Simulation summary

Formula, Space group, Case, Functional, Remark, Result, measured
NbZrCN, P4/mmm, -, PBE, -, total DOS at the Fermi energy 0.347 states/eV per atom; average band velocity magnitude at E_F 7.986 10⁵ m/s, -
cubic lead titanium oxide, Pm-3m, started as Pm-3m, PBE, -, compression modulus 173 GPa, "PbTiO3 (tetragonal perovskite, P4mm): bulk modulus = 82.4 GPa (298 K, Birch-Murnaghan fit with K0' fixed at 4, high-pressure X-ray diffraction)"
HfVO4, Cmmm, +1.5% uniaxial strain along [001], PBEsol, -, magnetization M 0.17 μB/atom, -
NaZnAs, P4/nmm, +2.25% biaxial strain in the (001) plane, LDA, without LO-TO splitting, maximum zone-center phonon frequency (no LO-TO splitting) 240 cm⁻¹, -
In3Al2GaSe6, -, "2D form, +2.25% uniaxial strain along a shortest lattice vector, other dimensions held", LDA, doubtful, EA 4.90 eV, -
CoNi4Si10, C2/m, "+1% biaxial strain in the (001) plane, other dimensions held", PBEsol, -, density of states N(E) averaged over approximately E_F ± 0.4 eV 0.231 states/eV per atom; energy relative to the unstrained structure 2.725 meV atom⁻¹; mean biaxial stress (tension positive) 3.525 GPa, -
AlTaO4, Pbcn, -1% biaxial strain in the (100) plane, LDA, -, theoretical E_g (direct) 3.252 eV, -
MoCoAl2, P4/mmm, -, AM05, -, theoretical band-gap energy 0.00 eV, -
LiGa2, Fm-3m, -, PBE, -, compression modulus 35 GPa, -
Be3Cd2Zn2S7, R3m, on the lattice of Be3Cd2Zn2Se7, PBEsol, -, effective mass of electrons 0.20 mₑ, -
ScGaN2, Cm, "-2.25% biaxial strain in the (001) plane, other dimensions held", LDA, -, effective mass of electrons 0.70 mₑ, -
KGe3P3, Pmc21, +2.4% biaxial strain in the (001) plane, BLYP+D3, -, atomic volume 27.1 A^3/atom, -
elpasolite Rb2NaYF6, Fm-3m, -, PBE, -, effective mass of electrons 0.52 mₑ, -
Cu4TiS4, I-42m, at 5 GPa, MACE-MPA-0 (machine-learned potential), -, atomic volume 16.5 A^3/atom, -
MgCdSSe, P3m1, -1.6% biaxial strain in the (10-10) plane, AM05, -, energy relative to the unstrained structure 2.953 meV atom⁻¹; mean biaxial stress (tension positive) -1.100 GPa, -
Ga2Al2AsSb3, R3m, "-2.25% uniaxial strain along [0001], other dimensions held", PBEsol, -, direction-averaged hole mass m_h (harmonic mean) 0.113 mₑ; energy relative to the unstrained structure 4.941 meV atom⁻¹; uniaxial stress (tension positive) -2.614 GPa, -